Q: What does HSE12s give for BaGe2Pd (space group R-3m)?
A: The DOS within ~0.2 eV of EF is 0.312 states/eV per atom and the mean Fermi speed is 6.320 10⁵ m/s.